Simulation summary

optB88-vdW//rev-vdW-DF2 predicts that BH₃(ads) → BH₂(ads) + H(ads) on acetylacetonate-covered Rh(111) (1.3 ligands/nm²) (1.57 nm² cell, acac: acetylacetonate) (remark: the same calculation in rev-vdW-DF2 missed its lab check on clean surfaces' barriers; a bond is so stretched that an adsorbate may be little more than its pieces) has a reverse activation barrier from the separately adsorbed products of 0.20 eV.